Calculated properties

Calculations on cubic bismuth tungsten oxide BiWO₃ [No. 221] with r2SCAN (remark: the magnetic order is undecided) yield a net magnetic moment of 0.00 μB/atom. With r2SCAN, we obtain for La3Th5P8 [R-3m] a net magnetic moment of 0.00 μB/atom. With LDA, we obtain for LiLa3Bi5 [P63/mcm] a net magnetic moment of 0.00 μB/atom. With r2SCAN, we obtain for hexagonal strontium copper chloride Sr₂Cu₂Cl [No. 187] a net magnetic moment of 0.00 μB/atom. With r2SCAN, we obtain for rhombohedral potassium sodium niobium oxide KNa₂Nb₂O₄ [No. 166] a net magnetic moment of 0.00 μB/atom. With HSE06, we obtain for trigonal lanthanum copper selenide LaCu₃Se₃ [No. 162] a net magnetic moment of 0.00 μB/atom. Calculations on tetragonal Na-Pd compound Na₂Pd [No. 140] with r2SCAN yield a net magnetic moment of 0.00 μB/atom. With r2SCAN, we obtain for rhombohedral Li₅S₂Cl [No. 160] a net magnetic moment of 0.00 μB/atom. Calculations on trigonal potassium barium gold antimonide KBaAu₂Sb₂ [No. 164] with r²SCAN+rVV10 yield a net magnetic moment of 0.00 μB/atom. With r2SCAN, we obtain for monoclinic SrGeS₂ [No. 4] a net magnetic moment of 0.00 μB/atom. With r2SCAN, we obtain for CeThOs4B4 [F222] (remark: the magnetic order is undecided) a net magnetic moment of 0.06 μB/atom. Calculations on monoclinic cesium beryllium hydride Cs₂BeH₄ [No. 12] with r²SCAN+rVV10 yield a net magnetic moment of 0.00 μB/atom. With r2SCAN, we obtain for tetragonal Li-Zr-Pd compound LiZrPd₂ [No. 123] a net magnetic moment of 0.00 μB/atom. Calculations on cubic Sc₃GeB [No. 221] with r2SCAN yield a net magnetic moment of 0.00 μB/atom. Calculations on tetragonal potassium copper sulfide KCu₂S₂ [No. 139] with PBEsol yield a net magnetic moment of 0.00 μB/atom. Calculations on tetragonal strontium magnesium tin sulfide SrMgSnS₄ [No. 82] with r2SCAN yield a net magnetic moment of 0.00 μB/atom. Calculations on tetragonal Cs₂SnBr₂Cl₂ [No. 139] with r²SCAN+rVV10 yield a net magnetic moment of 0.00 μB/atom. With r2SCAN, we obtain for Nb4CuGe3 [I4/mcm] a net magnetic moment of 0.00 μB/atom. Calculations on Zr2AsS [R-3m] with r²SCAN+rVV10 yield a net magnetic moment of 0.00 μB/atom. Calculations on rhombohedral TlSbF₆ [No. 148] with r2SCAN yield a net magnetic moment of 0.00 μB/atom. With r²SCAN+rVV10, we obtain for K2Au3 [Immm] a net magnetic moment of 0.00 μB/atom. Calculations on orthorhombic yttrium scandium sulfide YScS₃ [No. 62] with HSE06 yield a net magnetic moment of 0.00 μB/atom. Calculations on trigonal cobalt aluminum germanide Co₂AlGe₂ [No. 164] with r2SCAN yield a net magnetic moment of 0.00 μB/atom. Calculations on rhombohedral Cu-Zn-Ga compound Cu₅Zn₄Ga [No. 166] with r2SCAN yield a net magnetic moment of 0.00 μB/atom. Calculations on Si5N7 [P-1] with r2SCAN yield a net magnetic moment of 0.00 μB/atom. With r²SCAN+rVV10, we obtain for hexagonal barium hafnium arsenide BaHfAs₂ [No. 194] a net magnetic moment of 0.00 μB/atom. With r2SCAN, we obtain for monoclinic potassium hafnium titanium oxide K₄HfTiO₆ [No. 8] a net magnetic moment of 0.00 μB/atom. With PBEsol, we obtain for cubic K-Ba-Au compound KBaAu₂ [No. 225] a net magnetic moment of 0.00 μB/atom. Calculations on hexagonal Na-Hg-Zn compound NaHgZn₄ [No. 187] with r2SCAN yield a net magnetic moment of 0.00 μB/atom. Calculations on tetragonal nickel phosphide Ni₃P [No. 82] with r2SCAN yield a net magnetic moment of 0.00 μB/atom. Calculations on tetragonal sodium rhodium silicide NaRh₂Si₂ [No. 139] with r2SCAN yield a net magnetic moment of 0.00 μB/atom. Calculations on tetragonal Tm-Tl compound TmTl₉ [No. 123] with r2SCAN (remark: 4f moments left out; the magnetic order is undecided) yield a net magnetic moment of 0.03 μB/atom.